Calculated properties

crystal & space group & case & theory & result \\
\hline
La$_{3}$SbO$_{7}$ & Cmcm, #63 & O self-interstitial (O$_{\mathrm{i}}$) & r2SCAN & binding energy of one added O atom -0.67 eV; volume that one added O atom takes up 9.7 Å³; change of the cell's net moment with one O atom added 0.00 μB \\
Sc$_{2}$Te & P4/nmm, #129 & - & r2SCAN & density 5.28 g/cm³; energy above competing phases 34 meV/atom; cohesive energy 4.33 eV/atom; states at Fermi level 0.54 per eV per atom \\
chalcopyrite BeSiAs$_{2}$ & I$\bar{4}$2d, #122 & - & B3LYP & computed least direct gap 2.36 eV; density 3.98 g/cm³ \\
epsilon-NbN(10$\bar{1}$1) slab & - & - & r2SCAN & surface energy 1.54 J/m² \\